BiI3-type Cl3Fe by HSE06 hybrid DFT -> computed band gap 2.86 eV
Ba6PdAs2N (space group P21/c) by HSE06 hybrid DFT -> computed band gap 0.09 eV
Ag2Cl8CrTl (space group P2/m) by HSE06 hybrid DFT -> computed band gap 1.43 eV
C17H13FO4S (space group P-1) by HSE06 hybrid DFT -> computed band gap 2.87 eV
C11H13BrN2O2S2 (space group P-1) by r2SCAN+rVV10 -> computed band gap 2.27 eV
Cl8NaPu3 (space group R-3m) by HSE06 hybrid DFT -> computed band gap 0.00 eV
Li3CePa2Te6 (space group C2/m) by HSE06 hybrid DFT -> computed band gap 0.00 eV
Mg3Pd3Sc (space group R3m) by r2SCAN meta-GGA -> computed band gap 0.00 eV